At the HSE06 level, Li6NBrCl2 (C2/m) shows a theoretical smallest direct gap of 3.70 eV, a crystallographic density D_x of 1.99 g/cm3 and an E_hull (compound itself excluded from the hull) of 28 meV/atom.